Task: estimate the HSE06 on r²SCAN geometries result for an In atom (neighbours O at 2.14, 2.17, 2.18, 2.19, 2.24 and 2.32 Å; nearest metal Ga at 3.10 Å; 4.77 Å from the defect) at an O vacancy holding one H (charge 0; as H on metal; the missing O was bonded to 2 In and 1 Ga; nearest metals Ga at 1.6 Å, In at 2.2 Å, In at 2.7 Å, Ga at 3.1 Å and Ga at 3.4 Å) in amorphous ternary oxide containing indium and gallium in a mole ratio of 1 to 2 (remark: a learned potential made the glass; this form is never the stable one in HSE06).
Answer: s-channel spin population in the atom's projector augmented-wave sphere 0.003 electrons, p-projected spin density integrated over the atomic PAW sphere 0.002 electrons and d-projected spin population within the atomic PAW sphere 0.001 electrons

Task: estimate the LAK on r²SCAN geometries result for an O atom (bonded to 1 Ga and 2 Zn; 3.65 Å from the defect) at interstitial H (charge +1; as a hydroxyl; nearest metals Zn at 2.3 Å, In at 2.5 Å, Zn at 2.8 Å, In at 2.9 Å and Zn at 3.1 Å) in amorphous InGaZnO4 quenched at 270 K/ps (remark: such values missed their lab check; a learned potential made the glass).
Answer: ¹⁷O QCC (C_Q) 4.50 MHz